Sr$_4$PdCuZn$_2$ in P-6m2 was studied in BEEF-vdW, where its average volume per atom equals 34.4 A^3/atom.